DFT results

According to DFT (PBE), Al₂BiScO₆ (R3) (uniaxial strain ∥ [11̄00]: +0.8%) has a CBM effective mass of 0.64 m_e.
According to optB88-vdW, Mo₂W₂S₃Te₅ (Pm) (uniaxial strain ∥ [100]: +1.5%) has a volume of 24.5 Å^3/atom.
According to DFT (PBE), an isolated sheet of CoSb₂Te₄ has a mean density of states in a window of roughly ±0.2 eV centred on E_F of 0.433 states/eV per atom and a maximum atom-resolved spin moment of 0.880 μ_B.
At the DFT (PBE) level, Hf2SnSe6 (Immm) (at 1 GPa) shows a volume of 24.2 Å^3/atom.
At the DFT (PBEsol) level, GeSi5N8 (Pm) shows a length of lattice vector a of 7.677 angstrom, a lattice parameter b of 2.938 angstrom, a unit-cell edge length c of 7.701 angstrom, a mass density of 3.581 g/cm^3, an average nearest-neighbour interatomic distance of 1.742 angstrom and a conventional-cell β of 119.8 °.
According to DFT (PBE), In₂IrLi (Fm3̄m) has a bulk modulus of 104 GPa.
According to HSE06@PBE, Cs2O (R-3m) (-3% biaxial strain in the (0001) plane) has a calculated bandgap energy of 1.92 eV. When unstrained Cs2O (R-3m) is measured, the band gap is 2.0 eV (approximate).
According to SevenNet-0 (machine-learned potential), NbTa₂N₃ (P6̄) has a Hill-averaged shear modulus G_H of 77.60 GPa, a Hill Young's modulus E_H of 213.9 GPa, a single-crystal elastic constant C11 of 341.5 GPa, a single-crystal elastic constant C12 of 251.4 GPa, a single-crystal elastic constant C13 of 237.1 GPa and a single-crystal elastic constant C33 of 543.2 GPa.